Computed values

* boron arsenide (BAs) (space group F-43m, No. 216), APB on (110), after sliding sideways from the ideal structure, under 2% compressive biaxial strain in the plane, repeated every 30 Å: DFT-r2SCAN (remark: not checked against measurements) calculated bandgap narrowing 0.088 eV, ΔEv relative to the perfect crystal 0.032 eV, E_CBM − E_CBM(perfect crystal) -0.056 eV
* gas-phase reaction Y(tfac)3 → Y(tfac)2 + tfac, tfac: trifluoroacetylacetonato: a collision-limit estimate on r2SCAN-D4//PBE0-D3(BJ) (remark: not checked against measurements; the functionals disagree widely; the program warned about an electronic state) log10 of the upper-bound first-order rate constant (s⁻¹) in the high-pressure limit at 200 °C -29.8, log10 of the upper-bound first-order rate constant (s⁻¹) in the high-pressure limit at 300 °C -20.9, log10 of the upper-bound first-order rate constant (s⁻¹) in the high-pressure limit at 400 °C -14.7
* carbon (C) (space group Fd-3m, No. 227), substitutional chlorine dopant, with the pure elements as reservoirs: DFT-HSE06 (remark: not checked against measurements) charge-state -2 formation energy (EF at the VB maximum) 24.35 eV
* Ir(111) (clean surface), Cl atom (bonded to 3 Ir of the surface) of reacted WCl6 (split into Cl5W (on Ir) and Cl (on Ir)), coverage 0.98 per nm²: PBEsol ΔSCF on r2SCAN+rVV10 geometries (remark: not checked against measurements; other products may be lower) Cl 2p3/2 binding energy shift relative to Cl bonded to W in gas-phase WCl6 (work function of the adsorbate-free surface added) -1.25 eV
* SrF2 (111) surface, reaction Sr* + 2 F* + Zn(C2H5)2(g) → Sr vacancy + SrF(C2H5)(g) + ZnF(C2H5)(g) at a top Sr atom (originally bonded to 7 F), 1.29 nm² cell: ωB97M-V//r2SCAN+rVV10 (remark: r2SCAN+rVV10 missed its lab check on which materials etch) total reaction energy per atom removed 8.49 eV
* amorphous indium gallium zinc oxide with an atomic ratio of In:Ga:Zn = 2:1:3, O atom (neighbours Ga at 1.89 Å (which has 5 O), Zn at 1.96 Å (4 O), Zn at 2.02 Å (4 O)), defect-free, quenched sample 1: HSE06 ΔSCF on r2SCAN geometries (remark: not checked against measurements; a learned potential made the glass) O 1s binding energy relative to the average for oxygen in the defect-free film 0.16 eV
* a free-standing (111) film of 5 cation layers cut from cubic P-43m HfO2, at -6% biaxial strain, bare, held to its symmetry: one-shot HSE06 on r2SCAN+rVV10 orbitals and geometries (remark: not checked against measurements; keeps its phase only while its symmetry is held; the k-mesh can miss a band edge) EA (bulk band edge, positive polar face) 2.15 eV, χ (bulk CBM, P⁻ surface) 2.46 eV
* bare (010) surface of NiSi (space group Pnma, b < a and b < c), Si atom (in Cl2HSi; bonded to H and 2 Cl, and to Si of the surface) of reacted SiHCl3 (split into Cl2HSi (on Ni and Si) and Cl (on Si)), coverage 0.89 per nm²: PBEsol ΔSCF on r2SCAN+rVV10 geometries (remark: its lab check passed, but had no case like this; the thin slab distorts; the surface is metastable, as it has a lower form; other products may be lower) silicon 2p3/2 electron binding energy below the Fermi level after calibration against a single experimental peak 101.34 eV, Si 2p3/2 chemical shift referenced to the substrate's own Si 2p3/2 line 1.58 eV
* aqueous-phase scission of the indium–arsenic bond in In(OH)2(H2O)-AsH2 (a molecular model for InAs) by H2SO4, 3 further explicit waters, etchant at 1 mol/L, its parts already together, a path on which the metal first binds the new group: LC-ωPBE-D3(BJ)/SMD//B3LYP-D4 (remark: this method missed its lab check; includes the metal's uptake of water; the metal may hold too few waters) relative free energy of the product complex (PC) at 25 °C, with the sum of the isolated reactants set to zero -42.7 kJ/mol
* zinc-blende boron nitride, native nitrogen interstitial, charge +1, spin 1, about D2d symmetry, nucleus: B with 4 N at 1.49 to 1.57 Å, 1.49 Å from the atom with the most spin, mean of 4 alike: DFT-HSE06 (remark: in a test radical the isotropic part was over 25% off the all-electron value) boron-11 hyperfine tensor eigenvalue closest to zero 3.95 MHz, intermediate-magnitude principal value of the ¹¹B hyperfine tensor 4.15 MHz, largest-magnitude principal value of the ¹¹B hyperfine tensor 17.2 MHz, core polarisation term of the ¹¹B isotropic HFCC -1.56 MHz
* additional lithium atom in the amorphous Al3O3N matrix, Fermi level at mid-gap: DD-PBE0 on r2SCAN geometries (remark: not checked against measurements; a learned potential made the glass) ground-state charge state 1 e
* gas-phase reaction CoH(PF3)4 → Co(PF3)4 + H: a collision-limit estimate on ωB97M-V//PBE0-D3(BJ) with Lindemann falloff (remark: not checked against measurements) upper bound on the rate constant as log10(k/s⁻¹), 300 °C, 100 Pa N2 -8.4
* otherwise Cl-covered Si(001)-2×1, reaction Ge2H6(g) → Ge2H5* + H* (dissociative adsorption) at the two atoms of one dimer (bare Si and bare Si), 2.36 nm² cell: transition-state theory on rev-vdW-DF2//r2SCAN+rVV10 (remark: r2SCAN+rVV10 missed its lab check on barriers) log10(k/s⁻¹) from the adsorbed state at 1000 °C 11.8
* gas-phase ion-pair formation e⁻ + SnH(NMe2)2 → SnH(NMe2)⁺ + NMe2⁻ + e⁻: B2GP-PLYP-D3(BJ)//ωB97X-D3(BJ) (remark: not checked against measurements) thermochemical threshold Eth(0 K) 8.28 eV
* amorphous indium gallium zinc oxide with an atomic ratio of In:Ga:Zn = 1:3:6, O atom (bonded to 3 Zn; 3.12 Å from the defect) at an O vacancy (charge +2; the missing O was bonded to 1 Ga and 2 Zn; nearest metals Ga at 1.8 Å, Zn at 2.6 Å, Zn at 3.0 Å, Zn at 3.3 Å and Zn at 3.5 Å): DFT-r2SCAN (remark: not checked against measurements; a learned potential made the glass; includes a lasting rearrangement of the glass; without the cell's charged background, about 0.2 eV higher per unit of positive charge; with the core hole its sign may differ) initial-state chemical shift of the O 1s binding energy from its mean in the defect-free film -0.56 eV, initial-state O 1s core-level shift (CLS) from the same atom's binding energy in the pristine structure -0.27 eV
* reaction HF + Ge(OH)3(OGeF3) → GeF4 + Ge(OH)4 in aqueous solution, undissociated molecules at 1 mol/L in pure water, no explicit solvent: ωB97M-V/C-PCM//B3LYP-D4 (remark: checked against only a few measurements) ΔrG(25 °C) -0.6 kJ/mol